Simulation summary

With r2SCAN, we obtain for Ti9N8 in P-31m a net magnetic moment μ of 0.00 μ_B/atom.
Calculations on ZrIn2S4 in Imma with r2SCAN yield a net magnetic moment μ of 0.00 μ_B/atom.